[r2SCAN+rVV10] anatase TiO2 co-doped with 1 Ba and 2 Ta on Ti sites per 8 formula units, lowest arrangement found, stress-free, space group P2 (remark: not checked against measurements): effective coordination number of Ta = 5.9, largest displacement of Ta from its ideal site = 0.34 Å, mean bond length of Ba = 2.598 Å, shortest bond of Ba = 2.558 Å, effective coordination number of Ba = 6, largest displacement of Ba from its ideal site = 0.10 Å
[r2SCAN+rVV10] cation-codoped polar orthorhombic Hf0.5Zr0.5O2 containing La (6.25% of cation sites) and Ta (6.25% of cation sites), (001) film at -2% biaxial strain, one quasi-random Hf14Zr14La2Ta2O64 cell: effective coordination number of Ta = 6.6, mean bond length of Ta = 2.036 Å, effective coordination number of O = 3.3, mean bond length of O = 2.122 Å
[r2SCAN+rVV10] In+Ta co-substituted Hf0.5Zr0.5O2 with the tetragonal P42/nmc structure (cation-site fractions: 6.25% In, 6.25% Ta), stress-free, one quasi-random Hf14Zr14In2Ta2O64 cell: effective coordination number of Ta = 5.9, mean bond length of Ta = 2.012 Å, effective coordination number of O = 3.2, mean bond length of O = 2.129 Å
[r2SCAN+rVV10] cation-codoped polar orthorhombic ZrO2 containing Ba (3.12% of cation sites) and Ta (6.25% of cation sites), stress-free, one quasi-random Zr29Ta2BaO64 cell: effective coordination number of Ta = 6.7, mean bond length of Ta = 2.050 Å, effective coordination number of Zr = 6.7, mean bond length of Zr = 2.146 Å, effective coordination number of Ba = 7.0, mean bond length of Ba = 2.497 Å
[r2SCAN+rVV10] nonpolar orthorhombic Pbcn polymorph of Hf0.5Zr0.5O2 at cation fractions of 6.25% Y and 6.25% Ta, stress-free, one quasi-random Hf14Zr14Y2Ta2O64 cell: effective coordination number of Ta = 5.7, mean bond length of Ta = 1.986 Å, effective coordination number of O = 2.8, mean bond length of O = 2.084 Å
[r2SCAN+rVV10] La+Ta co-substituted Hf0.5Zr0.5O2 with the tetragonal P42/nmc structure (cation-site fractions: 12.5% La, 12.5% Ta), stress-free, one quasi-random Hf12Zr12La4Ta4O64 cell (remark: the tetragonal cell is distorted, and is tetragonal only on average): effective coordination number of Ta = 5.3, mean bond length of Ta = 1.970 Å, effective coordination number of O = 3.1, mean bond length of O = 2.135 Å
[r2SCAN+rVV10] antipolar orthorhombic (Pbca) Hf0.5Zr0.5O2 with Lu on 12.5% of the cation sites and Ta on 12.5% of the cation sites, stress-free, one quasi-random Hf12Zr12Lu4Ta4O64 cell: effective coordination number of Ta = 6.7, mean bond length of Ta = 2.048 Å, effective coordination number of O = 3.4, mean bond length of O = 2.131 Å
[r2SCAN+rVV10] anatase TiO2 co-doped with 2 Mg and 4 Ta on Ti sites per 12 formula units, lowest arrangement found, stress-free, space group P-1 (remark: not checked against measurements): effective coordination number of Ta = 5.9, largest displacement of Ta from its ideal site = 0.06 Å, mean bond length of Mg = 2.043 Å, shortest bond of Mg = 2.004 Å, effective coordination number of Mg = 5.9, largest displacement of Mg from its ideal site = 0.02 Å